First-principles data

* Rb2LiAsO4 (space group Cmc21), F substituting for O (site 3 of 3), 1 in 24: TM total magnetization of the cell 1 Bohr magnetons, largest local magnetic moment (spin contribution) 0.223 Bohr magnetons
* tetragonal SrMgPdGe2 (100) (space group I-4m2), 8.6 Å thick layer: r2SCAN+rVV10 work function 3.60 eV
* trigonal PtNi2Cu3 (space group P3m1): MACE-MPA-0 (machine-learned potential) volume 12.5 A^3/atom
* rhombohedral Zn5S2SeTe2 (11-20) (space group R3m), 8.1 Å thick layer: HSE06 surface energy per unit area 0.21 J m⁻²